According to PBE0-D3(BJ)//ωB97X-D3(BJ), the homogeneous gas-phase protolytic reaction between BBr2I and HI producing BBrI2 and HBr (remark: the same calculation in ωB97M-V missed its lab check on activation energies) has an activation enthalpy at 298 K (from separated reactants, singlet path) of 68.4 kJ/mol.
At the PBEsol on HSE06 geometries level, an O vacancy (charge +2; 2.6 Å into the amorphous Al2O3 from the interface; nearest its centre are Al at 1.7 Å, O at 1.8 Å and O at 2.0 Å) in a stack of a-Al2O3/β-Ga2O3(-201) (remark: atoms' shifts narrowly missed their lab check; one small model of the interface; the glass has partly ordered; includes a wider rearrangement of the stack) shows an initial-state O 1s binding-energy shift caused by the defect (one atom 2.7 Å from the defect's centre, the lower in value of 2 sorts there) of 0.73 eV, an initial-state O 1s binding-energy shift caused by the defect (one atom 2.7 Å from the defect's centre, the higher in value of 2 sorts there) of 0.96 eV, an initial-state O 1s binding-energy shift caused by the defect (one atom 2.9 Å from the defect's centre) of 0.64 eV, an initial-state O 1s binding-energy shift caused by the defect (one atom 3.1 Å from the defect's centre) of 0.60 eV, an initial-state O 1s binding-energy shift caused by the defect (one atom 3.2 Å from the defect's centre) of 0.45 eV and an initial-state Al 2p binding-energy shift caused by the defect (one atom 3.2 Å from the defect's centre) of 0.52 eV.